formula; space group; system; theory; result
VMoO2; R-3m; -; AM05; lowest q = 0 optical phonon frequency ν_opt (minus sign if imaginary) 140.5 1/cm
Hf2TaN2; R3m; -; DFT-PBEsol; "D(E) averaged from about 0.2 eV below to about 0.2 eV above E_F 0.443 states/eV per atom; direction-averaged ω_p 2.820 eV; basal-plane Drude plasma energy ħω_p 2.857 eV; c-axis unscreened plasma energy 2.746 eV; mean ρ_0 × λ over crystal directions 19.77 10⁻¹⁶ Ω m²; ρ_0λ within the basal plane 19.93 10⁻¹⁶ Ω m²"
Ba4MgTe5; I4/mmm; -; DD-RSH-CAM; calculated electronic band gap 2.2 eV
Pt6Al2B; Fm-3m; -; DFT (r2SCAN); E_f -0.6 eV atom⁻¹
SbAuNiSn; P3m1; -; DFT (r2SCAN); "theoretical density 10.35 g/cm^3; mean NN distance 2.640 Å; lattice parameter a 4.139 Å; lattice constant c 5.364 Å; ⟨d_NN⟩ (Sb site, 6-fold coordination) 2.752 Å"
Cs4HFBr2; P2/m; -; DFT (r2SCAN); cell volume per atom 38 Å³/atom
Be5Zr; P6/mmm; -; MS2; cell volume per atom 10 Å³/atom
Sr2IrNiO6; I4/m; -; DFT (r2SCAN); total magnetic moment per atom 0.5 Bohr magnetons per atom
RbMgScCl6; P312; -; PET-OMAD-S (machine-learned potential); cell volume per atom 29 Å³/atom
HfTeHBr; Cm; -; rVV10; highest zone-center phonon frequency of the computed cell 1050 1/cm
Cr3Mo2WB6; C2; keeping the Ta3Mo2WB6 lattice; HISS; calculated electronic band gap 0.0 eV
CaCdPH; R-3m; -; SevenNet-l3i5 (machine-learned potential); "Hill-averaged shear modulus G_H 27.09 GPa; VRH Young's modulus 68.79 GPa; elastic modulus C11 90.05 GPa; elastic modulus C12 36.32 GPa; elastic modulus C13 31.18 GPa; elastic modulus C33 73.41 GPa"
Ga2B2P3Sb; R3m; -; mTASK; hole effective mass (harmonic mean over directions) 0.220 m0
ScRhAu2; P4/mmm; -; AM05; E_f -0.7 eV atom⁻¹
Pd8Al; I4/mmm; -; DFT (r2SCAN); lowest q = 0 optical phonon frequency ν_opt (minus sign if imaginary) 103.8 1/cm
Mo3S4Se2; P3m1; keeping the Zr3S4Se2 lattice; r2SCAN+rVV10; lowest q = 0 optical phonon frequency ν_opt (minus sign if imaginary) 13.31 1/cm